Simulation summary

crystal	symmetry	system	method	remark	net magnetization [μB/atom]
PuCu2Si2	I4/mmm	-	HSE12s	not the ground state	1.00
tetragonal CoSrNa2O4	I-4	(100)-oriented surface, film thickness 5.7 Å	GGA-PBEsol	-	0.38
tetragonal Co5NbSc4	P4/mmm	(110)-oriented surface, film thickness 8.7 Å	r²SCAN	-	0.24
Mg3HfTiMnN6	C2	-	HSE12	-	0.25
CoRh2Pd12	C2/m	-	GGA-PBEsol	doubtful: it relaxed to a cell whose proportions differ from the given one's by over 8%	0.37
trigonal Ni2CoV2Si4	P3m1	(11-20)-oriented surface, film thickness 7.5 Å	BLYP	-	0.40
orthorhombic Co2Mn	Cmcm	(010)-oriented surface, film thickness 6.3 Å	mBEEF	doubtful	2.31
Co4PdPt5Ni2	P1	-	GGA-PBEsol	-	0.89
orthorhombic NiPt2Ag2Fe5	Pmm2	-	HISS	-	1.75
orthorhombic Co5CrWTi	Amm2	-	r²SCAN	doubtful	0.26
hexagonal Pd3V	P63/mmc	(0001)-oriented surface, film thickness 6.6 Å	MVS	-	0.48
tetragonal Ga3FeSc4	P4/mmm	(110)-oriented surface, film thickness 6.8 Å	HSE	-	0.12
Al5NiCo2Ru2	-	(11-20) film, roughly 8 angstroms thick, using the ordered phase's crystallographic axes, outermost aluminum atoms replaced by silicon	HISS	-	0.23
tetragonal Al4Pd3Mn	P4/mmm	-	GGA-PBEsol	-	0.17
RbKMn2F6	I-42m	-	LDA+U	not the ground state	1.00
rhombohedral PdPt2Co	R-3m	-	PBEsol+SOC	-	0.72